{"formula": "adlayer of N(CH₃)₂ on the Si-terminated (111) surface of CoSi₂", "case": "lateral cell area: 1.12 nm²", "xc": "r²SCAN+rVV10//rev-vdW-DF2", "remark": "not checked against measurements; the surface itself rearranges; the thin slab's top layer has slid", "mean formation energy per adsorbate (6.3 per nm², against CH4(g), NH3(g) and H2(g)) [eV]": 1.92}
{"formula": "NH₂(ads) on Ni(111)", "case": "lateral cell area: 0.85 nm²", "xc": "r²SCAN+rVV10//rev-vdW-DF2", "remark": "not checked against measurements; lies above a mixture of thinner and denser layers in rev-vdW-DF2", "mean formation energy per adsorbate (10.6 per nm², against NH3(g) and H2(g)) [eV]": -0.24}
{"formula": "an adlayer of atomic N on N-terminated ε-TaN(10-11)", "case": "1.12 nm² cell", "xc": "RPBE//rev-vdW-DF2", "remark": "not checked against measurements; lies above a mixture of thinner and denser layers in rev-vdW-DF2", "mean formation energy per adsorbate (5.4 per nm², against N2(g)) [eV]": -0.36}
{"formula": "adlayer of SiH on the Si-terminated (111) surface of NiSi₂", "case": "lateral cell area: 1.15 nm²", "xc": "r²SCAN+rVV10//rev-vdW-DF2", "remark": "not checked against measurements; lies above a mixture of thinner and denser layers in rev-vdW-DF2", "mean formation energy per adsorbate (3.5 per nm², against SiH4(g) and H2(g)) [eV]": -0.50}
{"formula": "NH(ads) on Rh(211)", "case": "lateral cell area: 1.07 nm²", "xc": "rev-vdW-DF2", "mean formation energy per adsorbate (13.1 per nm², against NH3(g) and H2(g)) [eV]": 0.45, "mean formation energy per adsorbate (15.0 per nm², against NH3(g) and H2(g)) [eV]": 0.55, "mean formation energy per adsorbate (16.9 per nm², against NH3(g) and H2(g)) [eV]": 0.69}
{"formula": "CH₃C on IrAl(110) with mixed Al/Ir termination", "case": "lateral cell area: 1.02 nm²", "xc": "RPBE//rev-vdW-DF2", "remark": "not checked against measurements; at best metastable in rev-vdW-DF2; a forced packing, past saturation", "mean formation energy per adsorbate (11.7 per nm², against CH4(g) and H2(g)) [eV]": 4.14}
{"formula": "SiCl* adlayer on Si-terminated ZrSi₂(021) (cell axes c < a < b)", "case": "lateral cell area: 0.92 nm²", "xc": "r²SCAN+rVV10//rev-vdW-DF2", "remark": "not checked against measurements", "mean formation energy per adsorbate (8.7 per nm², against SiH4(g), HCl(g) and H2(g)) [eV]": -1.12, "mean formation energy per adsorbate (9.8 per nm², against SiH4(g), HCl(g) and H2(g)) [eV]": -1.03}
{"formula": "layer of Al adatoms on the (111) surface of Mo", "case": "lateral cell area: 1.2 nm²", "xc": "rev-vdW-DF2", "remark": "not checked against measurements; lies above a mixture of thinner and denser layers in rev-vdW-DF2", "mean formation energy per adsorbate (2.5 per nm², against Al(s)) [eV]": -1.36}
{"formula": "Ti adatoms on the Al-terminated (110) surface of γ-TiAl", "case": "lateral cell area: 1.37 nm²", "xc": "optB88-vdW//rev-vdW-DF2", "remark": "not checked against measurements; lies above a mixture of thinner and denser layers in rev-vdW-DF2", "mean formation energy per adsorbate (4.4 per nm², against Ti(s)) [eV]": 0.35, "mean formation energy per adsorbate (11.7 per nm², against Ti(s)) [eV]": 0.22, "mean formation energy per adsorbate (13.1 per nm², against Ti(s)) [eV]": 0.19, "mean formation energy per adsorbate (16.1 per nm², against Ti(s)) [eV]": 0.15}
{"formula": "an adlayer of atomic N on Pt(111)", "case": "1.29 nm² cell", "xc": "RPBE//rev-vdW-DF2", "mean formation energy per adsorbate (11.7 per nm², against N2(g)) [eV]": 1.65, "mean formation energy per adsorbate (14.8 per nm², against N2(g)) [eV]": 1.89}
{"formula": "adlayer of Cp on Ni/Si-terminated NiSi(010) (axes b < a < c)", "case": "lateral cell area: 1.16 nm²", "xc": "rev-vdW-DF2", "remark": "not checked against measurements; a forced packing, past saturation", "mean formation energy per adsorbate (4.3 per nm², against CH4(g) and H2(g)) [eV]": 5.33}
{"formula": "adlayer of (CH₃)₃CN on the Si-terminated (110) surface of Mo₅Si₃", "case": "lateral cell area: 1.68 nm²", "xc": "optB88-vdW//rev-vdW-DF2", "remark": "not checked against measurements", "mean formation energy per adsorbate (0.6 per nm², against CH4(g), NH3(g) and H2(g)) [eV]": 1.31, "mean formation energy per adsorbate (1.2 per nm², against CH4(g), NH3(g) and H2(g)) [eV]": 1.31, "mean formation energy per adsorbate (1.8 per nm², against CH4(g), NH3(g) and H2(g)) [eV]": 1.30, "mean formation energy per adsorbate (2.4 per nm², against CH4(g), NH3(g) and H2(g)) [eV]": 1.40, "mean formation energy per adsorbate (3.0 per nm², against CH4(g), NH3(g) and H2(g)) [eV]": 1.59, "mean formation energy per adsorbate (3.6 per nm², against CH4(g), NH3(g) and H2(g)) [eV]": 1.85}
{"formula": "atomic Cl adlayer on Al-terminated Al₃Ti(110)", "case": "lateral cell area: 1.4 nm²", "xc": "optB88-vdW//rev-vdW-DF2", "remark": "not checked against measurements; the surface itself rearranges; at best metastable in rev-vdW-DF2; lies above a mixture of thinner and denser layers in rev-vdW-DF2", "mean formation energy per adsorbate (7.1 per nm², against Cl2(g)) [eV]": -2.28}
{"formula": "an adlayer of Cp on Si-terminated HfSi(210) (axes b < c < a)", "case": "2.14 nm² cell", "xc": "r²SCAN+rVV10//rev-vdW-DF2", "remark": "not checked against measurements; at best metastable in rev-vdW-DF2; a forced packing, past saturation; lies above a mixture of thinner and denser layers in rev-vdW-DF2", "mean formation energy per adsorbate (4.2 per nm², against CH4(g) and H2(g)) [eV]": 5.93}
{"formula": "an adlayer of RuCp on Ru(10-15)", "case": "1.35 nm² cell", "xc": "rev-vdW-DF2", "remark": "not checked against measurements", "mean formation energy per adsorbate (0.7 per nm², against Ru(s), CH4(g) and H2(g)) [eV]": 3.85, "mean formation energy per adsorbate (1.5 per nm², against Ru(s), CH4(g) and H2(g)) [eV]": 3.98, "mean formation energy per adsorbate (2.2 per nm², against Ru(s), CH4(g) and H2(g)) [eV]": 4.04, "mean formation energy per adsorbate (3.0 per nm², against Ru(s), CH4(g) and H2(g)) [eV]": 4.12, "mean formation energy per adsorbate (4.4 per nm², against Ru(s), CH4(g) and H2(g)) [eV]": 5.15}
{"formula": "an adlayer of CH3O on Hf/N-terminated HfN(100)", "case": "1.03 nm² cell", "xc": "r²SCAN+rVV10//rev-vdW-DF2", "remark": "not checked against measurements; the program warned about an electronic state", "mean formation energy per adsorbate (1.0 per nm², against CH4(g), H2O(g) and H2(g)) [eV]": -0.89, "mean formation energy per adsorbate (7.8 per nm², against CH4(g), H2O(g) and H2(g)) [eV]": -1.03, "mean formation energy per adsorbate (8.8 per nm², against CH4(g), H2O(g) and H2(g)) [eV]": -1.00, "mean formation energy per adsorbate (9.7 per nm², against CH4(g), H2O(g) and H2(g)) [eV]": -0.89}
{"formula": "CN overlayer on tetragonal MoSi₂(110) (mixed Mo/Si termination)", "case": "lateral cell area: 1.25 nm²", "xc": "rev-vdW-DF2", "remark": "not checked against measurements; at best metastable in rev-vdW-DF2; a forced packing, past saturation", "mean formation energy per adsorbate (16.8 per nm², against CH4(g), NH3(g) and H2(g)) [eV]": 4.32}
{"formula": "an adlayer of SiH3 on Ru/Si-terminated CsCl-type RuSi(110)", "case": "0.97 nm² cell", "xc": "RPBE//rev-vdW-DF2", "remark": "not checked against measurements", "mean formation energy per adsorbate (1.0 per nm², against SiH4(g) and H2(g)) [eV]": -0.82, "mean formation energy per adsorbate (2.1 per nm², against SiH4(g) and H2(g)) [eV]": -0.79, "mean formation energy per adsorbate (3.1 per nm², against SiH4(g) and H2(g)) [eV]": -0.76, "mean formation energy per adsorbate (4.1 per nm², against SiH4(g) and H2(g)) [eV]": -0.76, "mean formation energy per adsorbate (5.1 per nm², against SiH4(g) and H2(g)) [eV]": -0.57, "mean formation energy per adsorbate (6.2 per nm², against SiH4(g) and H2(g)) [eV]": -0.45}
{"formula": "atomic Mo adlayer on Si-terminated Mo₃Si(110)", "case": "lateral cell area: 1.35 nm²", "xc": "rev-vdW-DF2", "remark": "not checked against measurements", "mean formation energy per adsorbate (0.7 per nm², against Mo(s)) [eV]": 1.19, "mean formation energy per adsorbate (17.7 per nm², against Mo(s)) [eV]": 0.39}
{"formula": "CHC on RuAl(110) with mixed Al/Ru termination", "case": "lateral cell area: 1.01 nm²", "xc": "RPBE//rev-vdW-DF2", "remark": "not checked against measurements", "mean formation energy per adsorbate (6.9 per nm², against CH4(g) and H2(g)) [eV]": 3.32, "mean formation energy per adsorbate (7.9 per nm², against CH4(g) and H2(g)) [eV]": 3.52}
{"formula": "atomic H adlayer on Al-terminated Al₃Ta(110)", "case": "lateral cell area: 1.4 nm²", "xc": "rev-vdW-DF2", "remark": "not checked against measurements; the surface itself rearranges", "mean formation energy per adsorbate (15.1 per nm², against H2(g)) [eV]": -0.12, "mean formation energy per adsorbate (17.2 per nm², against H2(g)) [eV]": -0.10, "mean formation energy per adsorbate (23.7 per nm², against H2(g)) [eV]": -0.01}
{"formula": "layer of N adatoms on the (110) surface of W", "case": "lateral cell area: 1.14 nm²", "xc": "rev-vdW-DF2", "remark": "the surface itself rearranges", "mean formation energy per adsorbate (14.9 per nm², against N2(g)) [eV]": -1.23, "mean formation energy per adsorbate (15.8 per nm², against N2(g)) [eV]": -1.09}
{"formula": "N(CH₃)₂ on Al₃Sc(111) with mixed Al/Sc termination", "case": "lateral cell area: 1.16 nm²", "xc": "RPBE//rev-vdW-DF2", "remark": "not checked against measurements", "mean formation energy per adsorbate (0.9 per nm², against CH4(g), NH3(g) and H2(g)) [eV]": 2.19, "mean formation energy per adsorbate (1.7 per nm², against CH4(g), NH3(g) and H2(g)) [eV]": 2.19, "mean formation energy per adsorbate (2.6 per nm², against CH4(g), NH3(g) and H2(g)) [eV]": 2.24, "mean formation energy per adsorbate (3.4 per nm², against CH4(g), NH3(g) and H2(g)) [eV]": 2.26, "mean formation energy per adsorbate (4.3 per nm², against CH4(g), NH3(g) and H2(g)) [eV]": 2.51, "mean formation energy per adsorbate (5.2 per nm², against CH4(g), NH3(g) and H2(g)) [eV]": 2.63}
{"formula": "N(CH₃)₂ on Ti₅Si₃(0001) with mixed Si/Ti termination", "case": "lateral cell area: 1.44 nm²", "xc": "rev-vdW-DF2", "remark": "not checked against measurements; the program warned about an electronic state", "mean formation energy per adsorbate (0.7 per nm², against CH4(g), NH3(g) and H2(g)) [eV]": 0.19, "mean formation energy per adsorbate (1.4 per nm², against CH4(g), NH3(g) and H2(g)) [eV]": 0.20, "mean formation energy per adsorbate (2.1 per nm², against CH4(g), NH3(g) and H2(g)) [eV]": 0.27, "mean formation energy per adsorbate (2.8 per nm², against CH4(g), NH3(g) and H2(g)) [eV]": 0.44, "mean formation energy per adsorbate (3.5 per nm², against CH4(g), NH3(g) and H2(g)) [eV]": 0.57, "mean formation energy per adsorbate (5.6 per nm², against CH4(g), NH3(g) and H2(g)) [eV]": 1.20}
{"formula": "SiH₃ adsorbate layer on the Si termination of TiSi(210) (axis convention b < c < a)", "case": "lateral cell area: 0.97 nm²", "xc": "r²SCAN+rVV10//rev-vdW-DF2", "remark": "not checked against measurements; at best metastable in rev-vdW-DF2", "mean formation energy per adsorbate (7.2 per nm², against SiH4(g) and H2(g)) [eV]": -0.61}
{"formula": "adsorbed SiCl on Si-terminated PtSi(011), with lattice axes ordered b < a < c", "case": "lateral cell area: 1.58 nm²", "xc": "r²SCAN+rVV10//rev-vdW-DF2", "remark": "not checked against measurements; the surface itself rearranges; at best metastable in rev-vdW-DF2", "mean formation energy per adsorbate (10.1 per nm², against SiH4(g), HCl(g) and H2(g)) [eV]": -1.00}
{"formula": "atomic N adlayer on Al-terminated NiAl(100)", "case": "lateral cell area: 1.0 nm²", "xc": "r²SCAN+rVV10//rev-vdW-DF2", "remark": "not checked against measurements; the surface itself rearranges", "mean formation energy per adsorbate (12.1 per nm², against N2(g)) [eV]": -1.67, "mean formation energy per adsorbate (13.1 per nm², against N2(g)) [eV]": -1.50}
{"formula": "oxygen adatom layer on (010)-oriented ScSi with Sc/Si surface termination (axes chosen so that c < a < b)", "case": "lateral cell area: 1.16 nm²", "xc": "r²SCAN+rVV10//rev-vdW-DF2", "remark": "not checked against measurements; the surface itself rearranges", "mean formation energy per adsorbate (13.8 per nm², against O2(g)) [eV]": -4.45}
{"formula": "NH on CoSi(100) with mixed Co/Si termination", "case": "lateral cell area: 1.17 nm²", "xc": "r²SCAN+rVV10//rev-vdW-DF2", "remark": "not checked against measurements; the surface itself rearranges; at best metastable in rev-vdW-DF2; the slab's lower magnetic state isn't used", "mean formation energy per adsorbate (15.4 per nm², against NH3(g) and H2(g)) [eV]": 0.43, "mean formation energy per adsorbate (17.1 per nm², against NH3(g) and H2(g)) [eV]": 0.48}
{"formula": "an adlayer of CH3O on Si/Ti-terminated C54-TiSi2(131) (axes a < b < c)", "case": "1.11 nm² cell", "xc": "rev-vdW-DF2", "remark": "not checked against measurements; at best metastable in rev-vdW-DF2", "mean formation energy per adsorbate (11.8 per nm², against CH4(g), H2O(g) and H2(g)) [eV]": 0.55}
{"formula": "CH₃C on RhAl(110) with mixed Al/Rh termination", "case": "lateral cell area: 1.01 nm²", "xc": "r²SCAN+rVV10//rev-vdW-DF2", "remark": "not checked against measurements; at best metastable in rev-vdW-DF2; a forced packing, past saturation", "mean formation energy per adsorbate (11.9 per nm², against CH4(g) and H2(g)) [eV]": 3.52}
{"formula": "adlayer of NH₂ on the Si-terminated (011) surface of MnP-type RhSi (lattice parameters b < a < c)", "case": "lateral cell area: 1.58 nm²", "xc": "r²SCAN+rVV10//rev-vdW-DF2", "remark": "not checked against measurements; the surface itself rearranges; at best metastable in rev-vdW-DF2; may be far too high, as forms that rebuild the surface were set aside", "mean formation energy per adsorbate (15.2 per nm², against NH3(g) and H2(g)) [eV]": 0.01}